[r2SCAN+rVV10] YO (P-3m1): electrons per atom (filled shells, Y 4d) = 1.4, band centre from the valence band top (filled shells, Y 4d) = -3.79 eV, electrons per atom (filled shells, O 2p) = 4.9, band centre from the valence band top (filled shells, O 2p) = -5.31 eV
[DFT (r2SCAN)] BiIrSb (P21/c, No. 14): electrons per atom (filled shells, Sb 5s) = 1.7, band centre from the valence band top (filled shells, Sb 5s) = -9.76 eV, electrons per atom (filled shells, Sb 5p) = 3.2, band centre from the valence band top (filled shells, Sb 5p) = -3.63 eV